Simulation summary

one-shot HSE06 on r2SCAN+rVV10 orbitals and geometries predicts that I41/amd TiO2 (anatase) as a freestanding (112) slab 6 cation layers thick (with 1 × (O replaced by 2 F) on each face per 29 Å² cell) (remark: not checked against measurements; these methods wrongly put other TiO2 phases below rutile) has an energy relative to the bulk rutile (P42/mnm) phase and free HF and H2O at 0 K of -71.9 meV per cation and an energy of the parent bulk crystal relative to bulk rutile (P42/mnm) of -90.5 meV per cation.